Computed values

optB88-vdW on rev-vdW-DF2 geometries gives an ordered monolayer of the phosphonic acid C12H27O3P (R-PO(OH)2 → RPO3* + H2, R = dodecyl) on bare (100)-oriented copper surface (molecules packed at 5.26 per nm², 2 to a cell) (remark: not checked against measurements; noisy by about 0.05 eV) a Φ_bare of 4.83 eV.